According to DFT (r2SCAN), hexagonal Sr<sub>4</sub>Ba<sub>3</sub>IClF<sub>12</sub> (space group P-6, #174) has a mass per unit volume of 4.94 g/cm^3 and a cohesion energy of 5.20 eV per atom. According to DFT-PBEsol, rhombohedral Zr<sub>4</sub>Hg<sub>2</sub>N<sub>3</sub> (space group R-3m, #166) has a mass per unit volume of 9.67 g/cm^3, a signed distance to the hull of all other phases (positive above) of 20 meV per atom and a density of states at the Fermi energy of 0.39 per eV per atom. At the DFT (r2SCAN) level, Zn2GaTaN4 (space group Pmn21) shows a mass per unit volume of 7.43 g/cm^3 and a cohesion energy of 4.79 eV per atom. At the DFT (r2SCAN) level, ZnBeSnSiN4 (space group I-4) shows a mass per unit volume of 5.42 g/cm^3, a signed distance to the hull of all other phases (positive above) of 48 meV per atom and a cohesion energy of 4.72 eV per atom. At the DFT (r2SCAN) level, orthorhombic TiBe<sub>5</sub>N<sub>4</sub> (space group Pbcm, #57) shows a mass per unit volume of 3.46 g/cm^3, a signed distance to the hull of all other phases (positive above) of 97 meV per atom and a cohesion energy of 5.49 eV per atom. At the DFT (r2SCAN) level, tetragonal Ga<sub>2</sub>CoMg (space group I4/mmm, #139) shows a mass per unit volume of 6.48 g/cm^3, a cohesion energy of 3.02 eV per atom and a density of states at the Fermi energy of 0.41 per eV per atom. At the BEEF-vdW level, monoclinic SiO<sub>2</sub> (space group C2/m, #12) shows a mass per unit volume of 1.94 g/cm^3. Experiment gives SiO2 (amorphous, fused quartz) a density of 2200 kg/m³ (298 K). At the DFT (r2SCAN) level, monoclinic ZnCu<sub>2</sub>SiSeS<sub>3</sub> (space group Cm, #8) shows a mass per unit volume of 4.41 g/cm^3, a signed distance to the hull of all other phases (positive above) of 10 meV per atom and a cohesion energy of 3.79 eV per atom. According to DFT (r2SCAN), trigonal Ti<sub>3</sub>Hf<sub>2</sub>KC<sub>4</sub>O<sub>2</sub> (space group P-3m1, #164) has a mass per unit volume of 7.28 g/cm^3, a signed distance to the hull of all other phases (positive above) of 34 meV per atom, a cohesion energy of 6.92 eV per atom and a density of states at the Fermi energy of 0.09 per eV per atom. According to DFT (r2SCAN), Rb6NaLa3Th2O12 (space group Pnnm) has a mass per unit volume of 5.73 g/cm^3, a signed distance to the hull of all other phases (positive above) of 12 meV per atom and a cohesion energy of 5.42 eV per atom. According to DFT (r2SCAN), orthorhombic ZnBa<sub>3</sub>O<sub>4</sub> (space group Pmc2<sub>1</sub>, #26) has a mass per unit volume of 5.91 g/cm^3, a signed distance to the hull of all other phases (positive above) of 55 meV per atom and a cohesion energy of 4.85 eV per atom. According to DFT-PBEsol, Re3TcC2 (space group Pmn21) has a mass per unit volume of 16.64 g/cm^3, a signed distance to the hull of all other phases (positive above) of -4 meV per atom and a density of states at the Fermi energy of 0.26 per eV per atom. According to DFT (r2SCAN), monoclinic PtNi<sub>2</sub>Co<sub>3</sub> (space group C2/m, #12) has a mass per unit volume of 11.73 g/cm^3, a signed distance to the hull of all other phases (positive above) of 51 meV per atom, a cohesion energy of 4.90 eV per atom and a density of states at the Fermi energy of 0.79 per eV per atom. According to r2SCAN+rVV10, monoclinic AlLiSi<sub>2</sub>N<sub>4</sub> (space group Pc, #7) has a mass per unit volume of 3.14 g/cm^3, a signed distance to the hull of all other phases (positive above) of 1 meV per atom and a cohesion energy of 5.72 eV per atom. According to DFT (r2SCAN), orthorhombic SnMg<sub>2</sub>O<sub>4</sub> (space group Pnma, #62) has a mass per unit volume of 4.73 g/cm^3, a signed distance to the hull of all other phases (positive above) of 166 meV per atom and a cohesion energy of 4.91 eV per atom. Measurements on SnMg2O4 (Fd-3m) find a density of 4.74 g/cm³. At the DFT (r2SCAN) level, rhombohedral V<sub>6</sub>O<sub>7</sub> (space group R-3, #148) shows a mass per unit volume of 5.32 g/cm^3, a signed distance to the hull of all other phases (positive above) of 7 meV per atom and a cohesion energy of 6.11 eV per atom. At the r2SCAN+rVV10 level, orthorhombic AuCs (space group Cmmm, #65) shows a mass per unit volume of 7.56 g/cm^3 and a cohesion energy of 2.60 eV per atom. As measured, AuCs (CsCl type, Pm-3m) has a density of 7.065 g/cm³. According to DFT (r2SCAN), orthorhombic Al<sub>2</sub>Cu<sub>4</sub>Y<sub>3</sub> (space group Amm2, #38) has a mass per unit volume of 5.71 g/cm^3, a cohesion energy of 4.28 eV per atom and a density of states at the Fermi energy of 0.607 per eV per atom. At the DFT (r2SCAN) level, orthorhombic ZrGeSi (space group Cmcm, #63) shows a mass per unit volume of 6.06 g/cm^3, a cohesion energy of 5.37 eV per atom and a density of states at the Fermi energy of 0.215 per eV per atom. According to DFT (r2SCAN), orthorhombic Sc<sub>3</sub>CsO<sub>5</sub> (space group Pmmm, #47) has a mass per unit volume of 4.35 g/cm^3, a signed distance to the hull of all other phases (positive above) of 45 meV per atom and a cohesion energy of 6.40 eV per atom. According to r2SCAN+U+rVV10, Cu3O2(O2) (space group P-1) has a mass per unit volume of 6.08 g/cm^3. According to DFT (r2SCAN), PtGe3O8 (space group P2) has a mass per unit volume of 7.84 g/cm^3 and a cohesion energy of 4.81 eV per atom. According to DFT (r2SCAN), monoclinic MoCa<sub>2</sub>TeO<sub>8</sub> (space group P2, #3) has a mass per unit volume of 4.63 g/cm^3, a signed distance to the hull of all other phases (positive above) of 46 meV per atom and a cohesion energy of 5.21 eV per atom. According to DFT (r2SCAN), orthorhombic AuNa<sub>2</sub>B<sub>5</sub>O<sub>9</sub> (space group P2<sub>1</sub>2<sub>1</sub>2<sub>1</sub>, #19) has a mass per unit volume of 4.14 g/cm^3, a signed distance to the hull of all other phases (positive above) of 77 meV per atom and a cohesion energy of 5.91 eV per atom.